DFT results

Calculations on the (210) face of florenskyite (TiFeP) (P termination above Ti) with DFT-r2SCAN yield a tensile surface stress τ averaged over in-plane directions of 1.7 N/m.

With DFT-r2SCAN, we obtain for the (010) face of wurtzite-stannite Cu2HgGeS4 in Pmn21 (2 S termination above 2 Cu) a tensile surface stress τ averaged over in-plane directions of 0.0 N/m.

Calculations on the (20-1) face of monoclinic Cr5Se8 in C2/m (Se termination above Cr, Se and Se) with DFT-r2SCAN yield a tensile surface stress τ averaged over in-plane directions of 0.2 N/m.

With DFT-r2SCAN, we obtain for the (100) face of orthorhombic WMnB in Pnma (B termination above Mn) a tensile surface stress τ averaged over in-plane directions of 4.0 N/m.

With DFT-r2SCAN, we obtain for the (100) face of tetragonal ThRhSi3 in I4mm (ThRhSi3 termination above ThRhSi3) a tensile surface stress τ averaged over in-plane directions of 2.4 N/m.

With DFT-r2SCAN, we obtain for the (010) face of orthorhombic La2Rh2Ga in Cmce (La termination above Rh) a tensile surface stress τ averaged over in-plane directions of 1.2 N/m.

With DFT-r2SCAN, we obtain for the (100) face of tetragonal Sc2Pt2In in P4/mbm (a half-occupied layer of In termination above Pt) a tensile surface stress τ averaged over in-plane directions of 1.5 N/m.

With DFT-r2SCAN, we obtain for the (001) face of tetragonal YFe2Ge2 in I4/mmm (a half-occupied layer of Y termination above Ge) a tensile surface stress τ averaged over in-plane directions of 1.8 N/m.

With DFT-r2SCAN, we obtain for the (210) face of orthorhombic EuPdCd in Pnma (Pd termination above Eu) a tensile surface stress τ averaged over in-plane directions of 0.6 N/m.

Calculations on the (100) face of monoclinic CaIrO4 in P21 (O termination above O and CaIr) with DFT-r2SCAN yield a tensile surface stress τ averaged over in-plane directions of 1.8 N/m.

Calculations on the (001) face of tetragonal BaMn2Bi2 in I4/mmm (a half-occupied layer of Ba termination above Bi) with r2SCAN+rVV10 yield a tensile surface stress τ averaged over in-plane directions of -0.4 N/m.

Calculations on the (112) face of tetragonal TiFePt2 in I4/mmm (TiFePt2 termination above TiFePt2) with DFT-r2SCAN yield a tensile surface stress τ averaged over in-plane directions of 2.6 N/m.